## MoS₂-on-WS₂-on-MoS₂ trilayer whose bottom, middle and top layers occupy AbA, BcB and CaC sites, sites lettered from the bottom, anions in capitals, strained to a common lattice
optB86b-vdW results
remark: not checked against measurements
valence band maximum relative to the vacuum above: -5.532 eV
conduction band minimum relative to the vacuum above: -4.480 eV

## 5L-WSe₂ in the AbA/CaC/AbA/CaC/AbA configuration, sites lettered from the bottom, anions in capitals
rev-vdW-DF2 results
remark: not checked against measurements
valence band maximum relative to the vacuum above: -5.113 eV
conduction band minimum relative to the vacuum above: -4.050 eV